Computed values

Task: estimate the r²SCAN + SOC result for V4MnRu5 [P4/mmm, tetragonal].
Answer: magnetocrystalline anisotropy coefficient -0.50 MJ/m³, magnetic anisotropy energy (MAE) -0.14 meV per magnetic atom and magnetization due to electron spin 0.52 T

Q: What does r²SCAN give for Lu3IrO7 [P21/m, monoclinic]?
A: The electron effective mass is 4.00 m0.

Q: What does r²SCAN give for Ca2Ir3PdGe4 [P-4m2, tetragonal]?
A: The Ir–Ge nearest-neighbor distance is 2.43 angstrom, the Pd–Ge nearest-neighbor distance is 2.51 angstrom and the Ca–Ir nearest-neighbor distance is 3.21 angstrom.

Q: What does r²SCAN give for Sr3Pd7B2 [R-3m, rhombohedral]?
A: The ε2^inter(0.5 eV) is 55, the ε2^inter(0.75 eV) is 48, the ε2^inter(1 eV) is 33, the ε2^inter(1.25 eV) is 25, the ε2^inter(1.5 eV) is 19 and the ε2^inter(2 eV) is 15.